- hydroxylated α-cristobalite SiO₂(101) (single silanols, 4.9 OH/nm²), band of the Si-O stretch of OH bonded to Si (mixed with the bend of CH bonded to two C and Hf; motion of the slab's own bonds; the lower in wavenumber of 2 such; 2 modes per cell) at the reacting site after the step O-H* + HfCp(NMe2)3 → O-Hf(C5H5)(NMe2)2* + HNMe2, cell area 1.6 nm²: DFT (PBEsol) (remark: not checked against measurements; the product may have lower forms) absolute IR intensity A per cell (E-field perpendicular to the surface) 87 km/mol
- Al_Hf substitutional defect in an Pt(111)/amorphous HfO₂/Pt(111) metal-insulator-metal stack, N = 9.9×10¹³ cm⁻², a-HfO₂ site coordinated to 7 O, 9.0 Å from the electrode's outermost plane at interface 2: DFT (r2SCAN) (remark: one site in one model; the defect moves or rebonds away from this site; includes a wider rearrangement of the stack; not checked against measurements) ΔEf at the electrode EF, fcc Al and hcp Hf as chemical-potential references 4.02 eV
- wurtzite AlN(0001) capacitor with short-circuited W(110) electrodes, 8 cation planes thick, bcc W strained to fit the film, abrupt single-domain model, at the interface that the polarization points away from: r2SCAN+rVV10 (remark: not checked against measurements) areal density of contacts between nitrogen in the film and tungsten in the electrode 21.6 per nm², min. contact length (film N to electrode W) 2.15 Å, average N(film)–W(electrode) contact distance 2.39 Å, areal density of contacts between aluminum in the film and tungsten in the electrode 24.0 per nm², min. contact length (film Al to electrode W) 2.73 Å, average Al(film)–W(electrode) contact distance 3.00 Å
- an isolated pair of neutral Zn and Pb atoms, lowest electronic state found, head-on collision, by centre-of-mass energy: scalar-relativistic CCSD(T) (remark: not checked against measurements) distance of closest approach at 300 eV 0.922 Å